YIrAl2 (space group Cmcm) by r2SCAN meta-GGA → ΔHf -0.93 eV per atom
intermetallic RuZn (space group R-3m) by r2SCAN meta-GGA → ΔHf 0.03 eV per atom
TlV4Se4S4 (space group Cm) by r2SCAN meta-GGA → ΔHf -0.94 eV per atom
intermetallic WNiPt (space group Ama2) by r2SCAN meta-GGA → ΔHf -0.21 eV per atom